{"compound": "rhombohedral WSSe", "space_group": "R3m", "system": "2D sheet, 1L nanosheet", "method": "DFT (PBEsol)", "remark": "doubtful", "electron effective mass [m_e]": 0.66}
{"compound": "tetragonal AlYF6", "space_group": "P4/mmm", "method": "DFT (PBE)", "electron effective mass [m_e]": 0.55}
{"compound": "monoclinic Hg2ZnCd9S12", "space_group": "Cm", "method": "DFT (LDA)", "electron effective mass [m_e]": 0.08}
{"compound": "monoclinic AgSbBr4", "space_group": "P2/m", "system": "2D sheet, 3L", "method": "PBE+D3(BJ)", "electron effective mass [m_e]": 0.42}
{"compound": "orthorhombic ordered Sc0.8Al0.2N", "space_group": "Immm", "method": "LAK", "remark": "doubtful", "electron effective mass [m_e]": 0.32}
{"compound": "TiSiO4", "space_group": "Cmmm", "method": "SCAN", "electron effective mass [m_e]": 0.90}
{"compound": "rhombohedral SnAl2PbO6", "space_group": "R3", "method": "DFT (PBEsol)", "electron effective mass [m_e]": 0.55}
{"compound": "P-gold monobromide", "method": "PBE+D3", "electron effective mass [m_e]": 0.45}
{"compound": "HfNI", "space_group": "R-3m", "system": "sheet, 1 layer", "method": "PBE+D3(BJ)", "electron effective mass [m_e]": 0.73}
{"compound": "triclinic SnTiSiO6", "space_group": "P1", "method": "TPSS", "electron effective mass [m_e]": 1.21}
{"compound": "hexagonal MoSeTe", "space_group": "P6_3mc", "system": "2D sheet, 1L nanosheet", "method": "DFT (r2SCAN)", "electron effective mass [m_e]": 0.57}
{"compound": "trigonal Al3Ga2InP6", "space_group": "P31m", "method": "PBE+D3(BJ)", "remark": "doubtful", "electron effective mass [m_e]": 0.32}
{"compound": "monoclinic ZrGeSi4N8", "space_group": "Pm", "method": "DFT (r2SCAN)", "electron effective mass [m_e]": 0.76}
{"compound": "ZrSiC2", "space_group": "R3m", "method": "optB88-vdW", "electron effective mass [m_e]": 0.48}
{"compound": "trigonal HgSbAsO6", "space_group": "P312", "method": "WC", "electron effective mass [m_e]": 0.17}
{"compound": "Mg4SiGe3N8", "space_group": "P1", "method": "DFT (PBE)", "electron effective mass [m_e]": 0.27}
{"compound": "orthorhombic TiHfPbSrO6", "space_group": "Pmmm", "method": "r2SCAN+rVV10", "electron effective mass [m_e]": 0.80}
{"compound": "rhombohedral ZnSnSSe", "space_group": "R3m", "method": "DFT (LDA)", "remark": "doubtful", "electron effective mass [m_e]": 0.13}
{"compound": "monoclinic ordered In0.5Ga0.5Se", "space_group": "Pm", "method": "PBE+D3(BJ)", "electron effective mass [m_e]": 0.09}
{"compound": "monoclinic ordered In0.5Ga0.5AlO3", "space_group": "Cm", "method": "DFT (PBE)", "electron effective mass [m_e]": 0.29}
{"compound": "cubic ordered K0.25Rb0.75H", "space_group": "Pm-3m", "method": "DFT (PBEsol)", "electron effective mass [m_e]": 0.50}
{"compound": "rhombohedral ordered Ga0.2Al0.8Sb", "space_group": "R3m", "method": "DFT (LDA)", "electron effective mass [m_e]": 0.05}
{"compound": "monoclinic AlGaYN3", "space_group": "Cc", "method": "DFT (PBE)", "electron effective mass [m_e]": 0.68}
{"compound": "rhombohedral ordered Mg0.5Zn0.5Si0.5Ge0.5O3", "space_group": "R3", "method": "DFT (r2SCAN)", "electron effective mass [m_e]": 0.36}